{"compound": "V2Ti2ZrN5", "space_group": "I4/mmm", "system": "(110) surface, slab thickness = 6.4 Å", "method": "DFT-r2SCAN", "DOS near EF (about ±0.2 eV) [states/eV per atom]": 0.292, "largest single-site spin moment (m_max) [μB]": 1.547}
{"compound": "B1 titanium carbide", "method": "r2SCAN-L", "DOS near EF (about ±0.4 eV) [states/eV per atom]": 0.139}
{"compound": "Ga4AuCu3Sc4", "space_group": "Pm", "method": "DFT-r2SCAN", "density [g/cm^3]": 6.918, "mean nearest-neighbor separation [angstrom]": 2.592, "unit cell dimension a [angstrom]": 6.555, "unit-cell edge length b [angstrom]": 4.229, "c [angstrom]": 7.327, "interaxial angle β in the conventional cell [deg]": 90.15}
{"compound": "SnPdBa", "space_group": "P2_13", "method": "SevenNet-0 (machine-learned potential)", "formation energy [eV atom⁻¹]": -0.76}
{"compound": "Al4NiPt2", "space_group": "R-3m", "method": "DFT-PBEsol", "DOS near EF (about ±0.2 eV) [states/eV per atom]": 0.401, "Voigt–Reuss–Hill shear modulus [GPa]": 38.57, "Hill-averaged Young's modulus [GPa]": 107.3, "c11 [GPa]": 251.6, "c12 [GPa]": 140.5, "c13 [GPa]": 108.3}
{"compound": "RhTa3", "space_group": "Pm-3n", "method": "DFT-PBEsol", "mean atomic volume [Å3/atom]": 16.7}
{"compound": "dicopper tin trisulfide", "space_group": "Fdd2", "system": "(010) surface, slab thickness = 11.4 Å", "method": "HISS", "calculated direct gap Eg,dir [eV]": 1.352}
{"compound": "CrCo2GaC", "space_group": "P4/mmm", "system": "neutral C vacancy, 30-atom cell, from the pure elements", "method": "DFT-r2SCAN", "remark": "doubtful", "formation energy E_f [eV]": -0.06}
{"compound": "Ta2W2S7Te", "space_group": "P3m1", "system": "Bi substituting for S (site 5 of 7), 1 in 21", "method": "r2SCAN+D3(BJ)", "DOS near EF (about ±0.4 eV) [states/eV per atom]": 0.296}
{"compound": "AgMgBaGe2", "space_group": "I-4m2", "method": "optB88-vdW", "DOS near EF (about ±0.4 eV) [states/eV per atom]": 0.268}
{"compound": "NiHf6Si2", "space_group": "P-62m", "method": "DFT-r2SCAN", "DOS near EF (about ±0.4 eV) [states/eV per atom]": 0.793}
{"compound": "HfCaSr5O8", "space_group": "Immm", "method": "DFT (LDA)", "remark": "doubtful", "hole effective mass mh* harmonically averaged over directions [m_0]": 1.425}
{"compound": "Heusler GaNi2Zr", "space_group": "Fm-3m", "system": "(110) surface, slab thickness = 8.5 Å", "method": "r2SCAN+SOC", "DOS near EF (about ±0.2 eV) [states/eV per atom]": 0.562}
{"compound": "In3Pt2Ca3", "space_group": "P-62m", "system": "(10-10) surface, slab thickness = 19.1 Å", "method": "v2-sregTM", "work function Φ [eV]": 2.99}
{"compound": "Nb3Se4", "space_group": "P63/m", "method": "DFT-r2SCAN", "formation energy [eV atom⁻¹]": -1.03}
{"compound": "B2 MnPd", "space_group": "Pm-3m", "system": "Ag substituting for Mn, 25% Ag", "method": "vdW-DF", "remark": "not the ground state", "DOS near EF (about ±0.4 eV) [states/eV per atom]": 0.437, "spin polarization ratio near the Fermi energy [%]": -39.00, "total spin magnetic moment of the cell [μB]": 13.87, "largest single-site spin moment (m_max) [μB]": 4.130}
{"compound": "Sr2IrO3", "space_group": "Immm", "system": "(100) surface, 7.3 Å film", "method": "vdW-DF-cx", "DOS near EF (about ±0.2 eV) [states/eV per atom]": 0.360}
{"compound": "α-copper pyrovanadate", "system": "(010) surface, slab thickness = 10.2 Å", "method": "HISS", "remark": "not the ground state", "conduction band minimum below the vacuum level [eV]": 4.95}
{"compound": "Mo2Se3Te", "space_group": "C2/m", "method": "r2SCAN+D3(BJ)", "hole effective mass mh* harmonically averaged over directions [m_0]": 1.131}
{"compound": "WTi2Si2", "space_group": "P4/mbm", "method": "r2SCAN+rVV10", "remark": "doubtful: it includes the strain energy of another functional's geometry", "formation energy [eV atom⁻¹]": -0.71}
{"compound": "MnB", "space_group": "Cmcm", "system": "(001) surface, 4.4 Å film", "method": "DFT-PBEsol", "surface energy σ [J/m²]": 3.57}
{"compound": "Hf6NiSe2", "space_group": "P31m", "method": "TM", "DOS near EF (about ±0.4 eV) [states/eV per atom]": 0.609}
{"compound": "AgLaMgSi2", "space_group": "I-4m2", "method": "DFT-r2SCAN", "mean atomic volume [Å3/atom]": 20.4}
{"compound": "GaIn3SbP2As", "space_group": "Cm", "method": "MACE-MPA-0+D3(BJ) (machine-learned potential)", "longitudinal sound speed in the polycrystalline material [km/s]": 4.244, "polycrystalline transverse sound velocity [km/s]": 2.157, "θD from the mean sound velocity [K]": 239.4}